First-principles data

Task: estimate the r2SCAN+rVV10 result for a sheet of AlCl3 (C2/m) (1 layer).
Answer: VBM depth below vacuum 8.3 eV

Q: What does DFT (LDA) give for a Bi dopant on a Cd site (site 2 of 4) in rhombohedral ordered CdS0.25Se0.75 (R3m, rhombohedral) (1 out of 16)?
A: The calculated maximum bandgap in the neighbourhood of the Fermi energy is 0.589 eV and the calculated HOMO-LUMO energy gap ΔEHL is 0.000 eV.

Q: What does PBEsol+D3(BJ) give for the (11-20) surface of KSr2AsI2 (P-6m2) (6.7 Å film) (remark: doubtful: it includes the strain energy of another functional's geometry)?
A: The surface energy σ is 0.7 J/m^2.

Task: estimate the DFT-HSE06 result for a neutral missing As atom (next to 1 Ga and 3 In) in monoclinic In3GaP2As2 (Pm, monoclinic) (32-atom host supercell).
Answer: calculated maximum bandgap in the neighbourhood of the Fermi energy 1.172 eV and calculated HOMO-LUMO energy gap ΔEHL 0.000 eV

Task: estimate the DFT-r2SCAN result for orthorhombic VW (Cmmm, orthorhombic) (remark: doubtful).
Answer: near-Fermi-level density of states (DOS, window half-width ≈ 0.4 eV) 0.856 states/eV per atom

Task: estimate the DFT-HSE06 result for an Al dopant on a Cd site in tetragonal Ni2CdO4 (I41/a, tetragonal) (1 out of 4).
Answer: net magnetic moment of the simulation cell (spin only) 9 Bohr magnetons and highest spin moment of any atom 1.170 Bohr magnetons

Q: What does revTPSS give for K2NaTaNb2O9 (Pm) (remark: doubtful: it includes the strain energy of another functional's geometry)?
A: The ΔHf is -2.4 eV/atom.

Q: What does DFT-r2SCAN give for a W dopant on a Ta site in orthorhombic TaNb2N3 (Amm2, orthorhombic) (1 out of 5)?
A: The near-Fermi-level density of states (DOS, window half-width ≈ 0.4 eV) is 0.083 states/eV per atom.

Task: estimate the DFT-PBEsol result for a neutral missing Sc atom (site 1 of 2) in monoclinic Sc4In3N7 (C2/m, monoclinic) (42-atom host supercell) (remark: doubtful).
Answer: net magnetic moment of the simulation cell (spin only) 1.001 Bohr magnetons

Q: What does DFT (LDA) give for hexagonal La3Sc (P63/mmc, hexagonal)?
A: The ΔHf is 0.1 eV/atom.

Task: estimate the DFT-r2SCAN result for monoclinic WVO4 (P21, monoclinic).
Answer: atomic volume 10 Å³ per atom

Task: estimate the MACE-MPA-0 (machine-learned potential) result for BaPt5 (P6/mmm).
Answer: atomic volume 20 Å³ per atom